Computed values

| formula | space group | system | theory | mean outward relaxation of the nearest neighbours around the defect [angstrom] | maximum atomic displacement in the host lattice [angstrom] |
|---|---|---|---|---|---|
| Ba2AlSbO6 | P4/mmm, #123 | neutral O-site vacancy (next to 2 Sb), supercell of 30 atoms | PBE | -0.056 | 0.176 |
| In4GaAs4Sb | Cm, #8 | neutral As-site vacancy (site 3 of 4), supercell of 30 atoms | PBEsol | -0.325 | 0.527 |
| Fe7Co | Im-3m, #229 | neutral Fe-on-Co antisite defect, supercell of 32 atoms | PBE | 0.007 | 0.007 |
| α-AgCuPO4 | - | neutral Ag-site vacancy, supercell of 28 atoms | r2SCAN | 0.044 | 0.213 |
| GaAlAsSb | Pmm2, #25 | neutral As-on-Ga antisite defect, supercell of 32 atoms | PBE | 0.107 | 0.204 |
| SrPd2Ge2 | I4/mmm, #139 | neutral Pd-on-Ge antisite defect, supercell of 25 atoms | PBE | 0.126 | 0.150 |
| KCd4P3 | R-3m, #166 | neutral P-site vacancy (4-fold site), 32-atom simulation cell, -3% equibiaxial strain parallel to (0001) | PBEsol | -0.110 | 0.238 |
| YNbO4 | P2/c, #13 | neutral Nb-site vacancy, supercell of 24 atoms | PBEsol | 0.240 | 0.658 |
| CsLaS2 | R-3m, #166 | neutral La-site vacancy, 28-atom supercell, +2% in-plane biaxial strain, (0001)-oriented in the ordered crystal's frame | PBEsol | 0.402 | 0.412 |
| Ga3AlP2As2 | P3m1, #156 | neutral Ga-site vacancy (site 3 of 3), supercell of 32 atoms | PBEsol | -0.163 | 0.350 |
| HfZrO4 | Pc, #7 | neutral O-site vacancy (site 3 of 4), supercell of 24 atoms | PBE | 0.001 | 0.064 |
| dhcp Cu | - | neutral vacancy (site 1 of 2), supercell of 36 atoms | PBEsol | -0.025 | 0.029 |
| BAl3P2As2 | P3m1, #156 | neutral P-on-Al antisite defect (next to 4 As), supercell of 32 atoms | r2SCAN | 0.043 | 0.057 |
| Y2Sc3N5 | C2/m | neutral Sc-on-Y antisite, 30-atom cell | PBE | -0.066 | 0.068 |
| SnSiGe2 | P3m1, #156 | neutral Ge-on-Si antisite defect (site 3 of 3), supercell of 36 atoms | PBEsol | 0.043 | 0.044 |
| Sr2RuNbO6 | I4/m | neutral Sr vacancy, 30-atom cell | PBEsol | 0.038 | 0.262 |
| Zr6CN5 | P2/m, #10 | neutral Zr-site vacancy (site 1 of 4), supercell of 24 atoms | PBEsol | 0.102 | 0.102 |
| perovskite RbMnF3 | Pm-3m | neutral Rb vacancy, 30-atom cell | PBE | 0.042 | 0.125 |
| InGa3SeS3 | P3m1, #156 | neutral In-on-Ga antisite defect (site 1 of 3), supercell of 32 atoms | PBE+D3(BJ) | 0.120 | 0.233 |
| Li8PbO6 | R-3 | neutral O vacancy, 30-atom cell | PBEsol | 0.188 | 0.598 |
| Zn3SSeTe | P3m1, #156 | neutral S-site vacancy, 24-atom supercell, +0.75% in-plane biaxial strain, (0001)-oriented in the ordered crystal's frame | PBE | -0.005 | 0.737 |
| V2MoRu | Fm-3m, #225 | neutral Mo-site vacancy, supercell of 32 atoms | r2SCAN | -0.051 | 0.051 |
| Ta2TiC3 | I4/mmm, #139 | neutral Ti-site vacancy, supercell of 30 atoms | PBEsol | 0.058 | 0.078 |
| W4S3Se5 | P3m1, #156 | neutral Se-on-W antisite defect (site 1 of 4), supercell of 36 atoms | PBE+D3(BJ) | 0.132 | 0.176 |